Calculated properties

LiZr (P4/nmm) by r²SCAN => formation energy from the elements 0.09 eV/atom
GeTe2O6 (P21/c) by GGA-PBE => formation energy from the elements -1.24 eV/atom
ordered HfGe₀.₅Si₁.₅ (C2) by GGA-PBEsol => formation energy from the elements -0.59 eV/atom
FeSi-type RuSi by GGA-PBEsol => formation energy from the elements -0.68 eV/atom; vs experiment: RuSi (phase not stated): formation enthalpy = -84.5 kJ/mol (298 K)
VNb₃C₃Si (P3m1) by LDA (remark: doubtful: it includes the strain energy of another functional's geometry) => formation energy from the elements -0.61 eV/atom
ZnMgCd₄Se₂Te₄ (P3m1) by PET-OMAD-S (machine-learned potential) => formation energy from the elements -0.53 eV/atom
Al₃AsSb₂ (P3m1) by PET-MAD-S 1.6+D3(BJ) (machine-learned potential) => formation energy from the elements -0.31 eV/atom
Si₃GeSn₂ (Cm) by LAK => formation energy from the elements 0.16 eV/atom